Calculated properties

* CH2CHCCH/Mo(321) adsorption system: rev-vdW-DF2 shortest C–Mo bond length between adsorbate and surface 2.17 Å, shortest H–Mo bond length between adsorbate and surface 2.12 Å, maximum C-H bond length within the adsorbate 1.14 Å, length of the longest C-C bond within the adsorbed species 1.46 Å